DFT results

Formula & Space group & Case & Method & Remark & Result \\
\hline
monoclinic silver tetrachloroaluminate & C2/m & - & PBE+D3(BJ) & - & lowest optical phonon frequency at Γ (imaginary shown as negative) 39.87 cm^-1 \\
hexagonal LiRh & P$\bar{6}$m2 & - & DFT-LDA & doubtful & DOS within ~0.4 eV of E$_{F}$ 0.672 states/eV per atom \\
zincblende tin carbide & - & Ga on the Sn site, 1 in 16 & r2SCAN meta-GGA & - & substitution energy E$_{sub}$ 0.11 eV \\
Na4BiSb3Se8 & R-3m & - & PBE+rVV10L & - & calculated energy band gap 0.92 eV \\